First-principles data

Formula; Case; Method; Remark; log₁₀(k/s⁻¹) at 200 °C; log₁₀(k/s⁻¹) at 300 °C; log₁₀(k/s⁻¹) at 400 °C
B out-diffusion at the stepped Ir(211) surface; boron at 1.4 atoms/nm², resurfacing from the most favorable site at most 2.15 Å deep to the most favorable surface site; rev-vdW-DF2 + harmonic transition-state theory; "not checked against measurements; the saddle leads to a state with a displaced host atom"; 6.4; 7.6; 8.4
migration of the F atom deeper into NiSi2 at its Si-terminated (111) surface; initial state: most stable surface site, final state: most stable subsurface site down to 2.58 Å, moving atom: the most weakly adsorbed of 5 F per cell (9.8 nm⁻²), others remain adsorbed; RPBE + harmonic transition-state theory on rescaled rev-vdW-DF2 geometries and vibrations; "not checked against measurements; metastable, as a structure with another adatom moved lies lower; a lower minimum on the outer side makes the barrier from there higher; the saddle leads to a state with another adatom moved"; -12.2; -8.0; -5.0